Calculated properties

formula & symmetry & method & result \\
\hline
tetragonal LiCo2P2 & I4/mmm & r2SCAN & highest zone-centre vibrational wavenumber excluding the longitudinal-optical (LO) shift 501 cm^-1; minimum optical vibrational frequency 214 cm^-1; rms vibrational wavenumber 302 cm^-1 \\
trigonal Cs3(NO3)I2 & P321 & r2SCAN+rVV10 & net magnetic moment μ 0.00 μ_B/atom \\
rhombohedral VNi2P2 & R-3m & r2SCAN & ρ 6.28 g cm⁻³; decomposition energy ΔEd (compound minus competing phases) 250 meV/atom; atomisation energy per atom 4.60 eV per atom; Fermi-level density of states 0.47 per eV per atom \\
monoclinic AcTaO4 & C2/c & r2SCAN & volume per atom 14.8 Å3/atom \\
WOCl2 & C2/m & r2SCAN+rVV10 & volume per atom 18.9 Å3/atom \\
orthorhombic Zn2AlAsSe2 & Imm2 & r2SCAN+rVV10 & ρ 4.80 g cm⁻³; decomposition energy ΔEd (compound minus competing phases) 9 meV/atom; atomisation energy per atom 3.34 eV per atom \\
anatase TiO2 & I41/amd & vdW-DF3-opt2 & net magnetic moment μ 0.00 μ_B/atom \\
rhombohedral Be2AlCN & R3m & r2SCAN & calculated minimum direct band gap 3.50 eV \\